Computed values

Crystal & Symmetry & Theory & Result & measured \\
\hline
BiCu2O4 & I41/a & HSE06 & theoretical minimum direct energy gap 1.43 eV & - \\
YAg2O4 & C2/c & HSE06 & theoretical minimum direct energy gap 1.71 eV & - \\
BiRuF$_6$ & R$\bar{3}$, #148 & HSE06 & theoretical minimum direct energy gap 2.65 eV & - \\
Rb$_3$BiNp$_2$O$_9$ & P$\bar{3}$m1, #164 & HSE06 & theoretical minimum direct energy gap 2.78 eV & - \\
SrIn2Se4 & I422 & r2SCAN+rVV10 & theoretical minimum direct energy gap 2.35 eV & - \\
Ag2PtCl2F4 & C2/m & HSE06 & theoretical minimum direct energy gap 2.89 eV; theoretical E$_g$ (with SOC) 2.56 eV; theoretical E$_g$^dir (with SOC) 2.92 eV & - \\
RePOCl8 & Pnma & r2SCAN+rVV10 & theoretical minimum direct energy gap 0.34 eV; theoretical E$_g$ (with SOC) 0.28 eV & - \\
CaCoF$_5$ & C2/c, #15 & HSE06 & theoretical minimum direct energy gap 4.37 eV & - \\
arsenopyrite-type RuSbTe & - & HSE06 & theoretical minimum direct energy gap 1.26 eV; theoretical E$_g$ (with SOC) 1.06 eV; theoretical E$_g$^dir (with SOC) 1.26 eV & band gap 0.5 eV \\
Na$_4$Fe$_3$AlO$_8$ & P1, #1 & HSE06 & theoretical minimum direct energy gap 4.73 eV & - \\
Cs$_2$TlBiF$_6$ & Fm$\bar{3}$m, #225 & HSE06 & theoretical minimum direct energy gap 3.90 eV; theoretical E$_g$ (with SOC) 2.75 eV; theoretical E$_g$^dir (with SOC) 2.75 eV & - \\
LaRhZn$_4$ & F$\bar{4}$3m, #216 & r2SCAN & theoretical minimum direct energy gap 0.76 eV & - \\